DFT results

compound & system & theory & remark & impurity segregation energy at its preferred segregation site, relative to its preferred site in bulk rhodium (negative if bound) [eV] \\
\hline
Sn at the Σ5 (210)[001] symmetric tilt grain boundary in fcc Rh & boundary loaded with 1.24 solute atoms per nm² & DFT-r2SCAN & this method missed its lab check & -0.60 \\